DFT results

Q: What does r2SCAN+rVV10 give for Y$_{3}$SbAs$_{2}$ (space group Immm)?
A: The Y 4d projected DOS at the Fermi level (states/eV per Y atom) is 0.11, the Sb 5s projected DOS at the Fermi level (states/eV per Sb atom) is 0.00, the Sb 5p projected DOS at the Fermi level (states/eV per Sb atom) is 0.11, the As 4s projected DOS at the Fermi level (states/eV per As atom) is 0.00 and the As 4p projected DOS at the Fermi level (states/eV per As atom) is 0.068.